When AlBr₃* → AlBr₂* + Br* on Mo(110) is calculated with optB88-vdW//rev-vdW-DF2 (remark: the same calculation in rev-vdW-DF2 missed its lab check; the barrier may be too low, as DFT didn't follow the whole path; no saddle, as the path falls straight to the products; a reactant or product has no intact minimum), the apparent barrier along the proposed path, referenced to the gas-phase reactant is -2.81 eV.